Calculated properties

crystal, system, theory, remark, energy of mixing from YCI and YCBr as such sheets [meV/atom]
Br3 C4 I1 Y4, ultrathin sheet, GGA-PBE, doubtful: it includes the strain energy of another functional's geometry, 0.845